DFT results

With r2SCAN, we obtain for CsBaCuF6 (C2/m) an average volume of cesium atoms by Bader partitioning of 36.4 Å3, an average volume of barium atoms by Bader partitioning of 24.9 Å3, an average volume of copper atoms by Bader partitioning of 7.6 Å3 and an average volume of fluorine atoms by Bader partitioning of 16.0 Å3.
Calculations on Co4IrGa5 (P4/mmm) with r2SCAN yield a CIELAB lightness of 74, a CIELAB a* of -1, a CIELAB b* (+ yellow, − blue) of 5 and a chroma in the CIE L*a*b* colour space of 5.
Calculations on TlBaIO6 (P-31c) with r2SCAN yield an abs(C_Q) for O of 8.49 MHz and a highest NQR transition frequency for O of 2.43 MHz.
With r2SCAN, we obtain for CsTl2F7 (Cmmm) a V/N of 17.4 Å^3/atom.
With r2SCAN+rVV10 shifted to the HSE06 gap, we obtain for Hg7InS6Cl5 (P-1) a RI (long-wavelength limit) of 2.33, an electronic part of the relative permittivity (ε_el) of 5.41, an index of refraction n for 589 nm light of 2.45, a long-wavelength refractive-index anisotropy of 0.166, a refractive-index anisotropy at 589 nm of 0.196 and a direct absorption onset at α = 1 μm⁻¹ of 2.97 eV.
With r2SCAN, we obtain for NH4PdCl3 (P-4m2) an average volume of nitrogen atoms by Bader partitioning of 14.9 Å3, an average volume of hydrogen atoms by Bader partitioning of 3.0 Å3, an average volume of palladium atoms by Bader partitioning of 15.0 Å3 and an average volume of chlorine atoms by Bader partitioning of 26.6 Å3.
With r2SCAN+rVV10, we obtain for CaAl2I8 (C2/m) a ratio of bulk to shear moduli (K/G) of 1.93, a longitudinal elastic wave velocity (v_l) of 1.93 km/s, a transverse elastic wave velocity v_t of 1.07 km/s, a Debye-averaged speed of sound of 1.19 km/s, a characteristic Debye temperature Θ of 102 K and a glass limit of κ_lat of 0.19 W/(m K).
With r2SCAN, we obtain for CaMg2CrN4 (Pmn21) an energy above the convex hull of 24 meV per atom, an E_coh of 4.47 eV atom⁻¹ and a mass per unit volume of 3.13 g/cm^3.
With r2SCAN, we obtain for Cr5P3 (P6_3/mcm) a mean net atomic charge of Cr from Bader analysis of 0.77 e and a mean net atomic charge of P from Bader analysis of -1.28 e.
With r2SCAN+rVV10, we obtain for Ca2Sb (P4/nmm) a DOS at the Fermi level of 0.12 per eV per atom.
Calculations on TaVGeC (P-6m2) with r2SCAN yield a DOS at the Fermi level of 0.39 per eV per atom.
Calculations on Rb2As2P (Fmmm) with HSE06 yield a theoretical E_g^dir of 1.03 eV and a theoretical E_g^SOC of 1.03 eV.